| Formula | Space group | Functional | net spin moment [μ_B/atom] |
|---|---|---|---|
| Ba$_{2}$PtGa | Amm2, orthorhombic | r²SCAN | 0.00 |
| As$_{2}$Kr | P6$_{3}$/mmc, hexagonal | r2SCAN+D4 | 0.00 |